At the HSE level, SrZrAsPO₈ (space group Cm, no. 8) (remark: doubtful: it includes the strain energy of another functional's geometry) shows a mixing energy relative to SrZrP₂O₈ and SrZrAs₂O₈ in the C2/m structure of 4.660 meV atom⁻¹. According to r²SCAN, Cd₅MgS₄Se₂ (space group P3̄m1, no. 164) has a formation energy of -0.86 eV per atom.